At the LAK on r2SCAN geometries level, an O atom (bonded to 1 In, 1 Ga and 1 Zn; 2.87 Å from the defect) at an O vacancy holding one H (charge -1; as H on metal; the missing O was bonded to 2 In, 1 Ga and 1 Zn; nearest metals In at 2.0 Å, In at 2.2 Å, Ga at 2.2 Å, Zn at 2.3 Å and Ga at 3.5 Å) in amorphous In-Ga-Zn-O (In:Ga:Zn = 1:3:2) (remark: such values missed their lab check; a learned potential made the glass; metals trap two of the electrons, and in HSE06 such forms are almost never as stable as charge +1) shows a ¹⁷O quadrupole coupling C_Q (eQV_zz/h) of 4.35 MHz.

At the HSE06 on r2SCAN geometries level, an O atom (bonded to 3 In at 2.04 to 2.13 Å) in amorphous InGaZnO4 of low density (5.53 g/cm³) (defect-free, quenched sample 7) (remark: such values missed their lab check; a learned potential made the glass) shows a ¹⁷O quadrupole coupling C_Q (eQV_zz/h) of 5.31 MHz.

At the HSE06 on r2SCAN geometries level, an O atom (bonded to 2 In and 1 Zn; 3.15 Å from the defect) at an O vacancy (charge 0; the missing O was bonded to 3 In and 1 Zn; nearest metals Zn at 1.7 Å, In at 1.8 Å, In at 2.2 Å, In at 2.6 Å and Zn at 3.5 Å) in amorphous In-Ga-Zn-O (In:Ga:Zn = 2:1:1) (remark: such values missed their lab check; a learned potential made the glass) shows a ¹⁷O quadrupole coupling C_Q (eQV_zz/h) of 6.69 MHz.

According to LAK on r2SCAN geometries, an O atom (bonded to 1 Ga and 2 Zn at 1.83 to 1.97 Å) in amorphous In-Ga-Zn-O (In:Ga:Zn = 1:3:6) (quenched, defect-free, sample ID 4) (remark: such values missed their lab check; a learned potential made the glass) has a ¹⁷O quadrupole coupling C_Q (eQV_zz/h) of 5.85 MHz.

According to LAK on r2SCAN geometries, an O atom (bonded to 1 In and 3 Zn; 3.16 Å from the defect) at an O vacancy (charge 0; the missing O was bonded to 1 In and 3 Zn; nearest metals Zn at 1.8 Å, Zn at 1.8 Å, Zn at 1.8 Å, In at 2.2 Å and Zn at 3.1 Å) in amorphous indium zinc oxide with an atomic In:Zn ratio of 1:3 (remark: such values missed their lab check; a learned potential made the glass; includes a lasting rearrangement of the glass; the sign means little, as η is near 1) has a ¹⁷O quadrupole coupling C_Q (eQV_zz/h) of -1.26 MHz.

At the LAK on r2SCAN geometries level, an O atom (bonded to 1 In and 2 Ga; to 1 In and 3 Ga without the defect; 1.83 Å from the defect) at an O vacancy (charge +2; the missing O was bonded to 1 In and 2 Ga; nearest metals Ga at 2.1 Å, In at 2.4 Å, Ga at 2.6 Å, In at 3.3 Å and In at 3.3 Å) in amorphous indium gallium oxide with an atomic In:Ga ratio of 2:1 (remark: such values missed their lab check; a learned potential made the glass; the sign means little, as η is near 1) shows a ¹⁷O quadrupole coupling C_Q (eQV_zz/h) of -3.72 MHz.

At the r2SCAN level, an O atom (bonded to 3 In and 1 Zn; 2.88 Å from the defect) at an O vacancy (charge +2; the missing O was bonded to 2 In and 1 Ga; nearest metals In at 2.1 Å, In at 2.2 Å, Ga at 2.2 Å, In at 3.2 Å and In at 3.9 Å) in amorphous In-Ga-Zn-O (In:Ga:Zn = 4:1:1) (remark: such values missed their lab check; a learned potential made the glass) shows a ¹⁷O quadrupole coupling C_Q (eQV_zz/h) of 3.31 MHz and an asymmetry parameter η of the electric field gradient tensor of 0.74.

According to HSE06 on r2SCAN geometries, an O atom (bonded to 1 In, 1 Ga and 1 Zn; 3.00 Å from the defect) at an O vacancy holding one H (charge -1; as H on metal; the missing O was bonded to 1 In, 1 Ga and 1 Zn; nearest metals Ga at 1.6 Å, In at 2.2 Å, Zn at 2.9 Å, In at 3.3 Å and In at 3.5 Å) in amorphous In-Ga-Zn-O (In:Ga:Zn = 5:1:6) (remark: such values missed their lab check; a learned potential made the glass; it may ionize in a larger cell; metals trap two of the electrons, and in HSE06 such forms are almost never as stable as charge +1) has a ¹⁷O quadrupole coupling C_Q (eQV_zz/h) of 3.40 MHz.

At the LAK on r2SCAN geometries level, an O atom (bonded to 3 In at 2.00 to 2.16 Å) (the lower in coupling of 2 such) in amorphous In-Ga-Zn-O (In:Ga:Zn = 3:2:1) (quenched, defect-free, sample ID 1) (remark: such values missed their lab check; a learned potential made the glass) shows a ¹⁷O quadrupole coupling C_Q (eQV_zz/h) of 4.72 MHz.

According to HSE06 on r2SCAN geometries, an O atom (bonded to 3 In and 1 Zn; to 2 In and 1 Zn without the defect; 2.99 Å from the defect) at an O vacancy (charge +2; the missing O was bonded to 1 In, 1 Ga and 2 Zn; nearest metals Zn at 2.1 Å, In at 2.5 Å, Ga at 2.6 Å, Zn at 2.7 Å and Zn at 3.5 Å) in amorphous In-Ga-Zn-O (In:Ga:Zn = 4:2:3) (remark: such values missed their lab check; a learned potential made the glass; includes a lasting rearrangement of the glass) has a ¹⁷O quadrupole coupling C_Q (eQV_zz/h) of 2.59 MHz.

At the HSE06 on r2SCAN geometries level, an O atom (neighbours Ga at 1.83 Å (which has 4 O), In at 2.05 Å (5 O), In at 2.14 Å (6 O); 2.39 Å from the defect) at an O vacancy holding two H (charge 0; as two H on metals; the missing O was bonded to 4 Ga; nearest metals Ga at 1.6 Å, Ga at 2.1 Å, Ga at 2.3 Å, Ga at 2.3 Å and Ga at 3.2 Å) in amorphous indium gallium oxide with an atomic In:Ga ratio of 1:2 (remark: such values missed their lab check; a learned potential made the glass) shows a ¹⁷O quadrupole coupling C_Q (eQV_zz/h) of 5.55 MHz and an asymmetry parameter η of the electric field gradient tensor of 0.42.

According to HSE06 on r2SCAN geometries, an O atom (bonded to 2 Ga and 1 Zn; 3.82 Å from the defect) at an O vacancy holding two H (charge +2; as one H on metal and a hydroxyl; the missing O was bonded to 2 In, 1 Ga and 1 Zn; nearest metals Zn at 2.0 Å, Ga at 2.1 Å, In at 2.5 Å, In at 2.9 Å and Ga at 3.2 Å) in amorphous In-Ga-Zn-O (In:Ga:Zn = 1:2:1) (remark: such values missed their lab check; a learned potential made the glass) has a ¹⁷O quadrupole coupling C_Q (eQV_zz/h) of 5.28 MHz.

According to LAK on r2SCAN geometries, an O atom (bonded to 1 In, 2 Ga and 1 Zn; 3.97 Å from the defect) at an O vacancy holding one H (charge +1; as H on metal; the missing O was bonded to 1 In, 1 Ga and 1 Zn; nearest metals In at 1.8 Å, Zn at 2.5 Å, Ga at 2.6 Å, In at 3.2 Å and Zn at 3.4 Å) in amorphous In-Ga-Zn-O (In:Ga:Zn = 1:1:4) (remark: such values missed their lab check; a learned potential made the glass; the sign means little, as η is near 1) has a ¹⁷O quadrupole coupling C_Q (eQV_zz/h) of -2.81 MHz.

According to r2SCAN, an O atom (bonded to 3 In and 1 Ga; 3.50 Å from the defect) at interstitial H (charge -1; as a hydroxyl; nearest metals Zn at 2.4 Å, Ga at 2.5 Å, In at 2.7 Å, In at 2.7 Å and In at 2.7 Å) in amorphous In-Ga-Zn oxide (In:Ga:Zn = 2:1:3) (remark: such values missed their lab check; a learned potential made the glass; metals trap two of the electrons, and in HSE06 such forms are almost never as stable as charge +1; includes a lasting rearrangement of the glass; the sign means little, as η is near 1) has a ¹⁷O quadrupole coupling C_Q (eQV_zz/h) of 2.88 MHz and an asymmetry parameter η of the electric field gradient tensor of 0.93.

At the r2SCAN level, an O atom (neighbours Ga at 1.84 Å (which has 4 O), In at 2.19 Å (6 O), In at 2.28 Å (6 O), Zn at 2.35 Å (5 O); 2.68 Å from the defect) at an O vacancy (charge +2; the missing O was bonded to 2 In and 1 Zn; nearest metals Zn at 2.2 Å, In at 2.3 Å, In at 2.7 Å, Zn at 3.2 Å and In at 3.3 Å) in amorphous In-Ga-Zn-O (In:Ga:Zn = 5:1:3) (remark: such values missed their lab check; a learned potential made the glass) shows a ¹⁷O quadrupole coupling C_Q (eQV_zz/h) of 3.31 MHz and an asymmetry parameter η of the electric field gradient tensor of 0.65.

At the HSE06 on r2SCAN geometries level, an O atom (bonded to 4 In at 2.15 to 2.24 Å) in amorphous In-Ga-Zn-O (In:Ga:Zn = 2:1:2) (quenched, defect-free, sample ID 3) (remark: such values missed their lab check; a learned potential made the glass) shows a ¹⁷O quadrupole coupling C_Q (eQV_zz/h) of 2.57 MHz.